{"formula": "alpha-quartz silicon(IV) oxide", "case": "Sn–O complex (Sn_Si–Oᵢ), charge +2, spin 1, about C1 symmetry, nucleus: O with 1 O at 1.22 Å and 1 Si at 1.92 Å, 1.22 Å from the atom with the most spin", "xc": "r²SCAN on HSE06 geometries", "remark": "in a test radical the isotropic part was over 25% off the all-electron value", "isotropic hyperfine interaction with the oxygen-17 nucleus [MHz]": -55.9, "anisotropic ¹⁷O hyperfine coupling constant b (A∥ = a + 2b) [MHz]": 32.8}